First-principles data

An O atom (bonded to 1 In, 2 Ga and 1 Zn at 1.81 to 2.63 Å) in a-InGaZnO4 (low density, 5.24 g/cc) (pristine structure from quench run 1) was studied in LAK on r2SCAN geometries (remark: such values missed their lab check; a learned potential made the glass; the sign means little, as η is near 1), where its nuclear quadrupole coupling constant C_Q of ¹⁷O equals 2.80 MHz.